Computed values

We ran HSE06+D3(BJ) on PuNTe (space group #129) and found that its total magnetic moment per atom is 1.2 μB/atom.

When hafnium vanadium tin sulfide (HfV$_2$SnS$_8$) (space group #10) (fixed TiV$_2$SnS$_8$ cell) is calculated with HSE06+D3(BJ), the total magnetic moment per atom is 0.2 μB/atom.

We ran SCAN+rVV10 on titanium tritelluride (space group #123) and found that its total magnetic moment per atom is 0.5 μB/atom.

When VFeIr2 (space group Pmmm) is calculated with AM05, the total magnetic moment per atom is 0.5 μB/atom.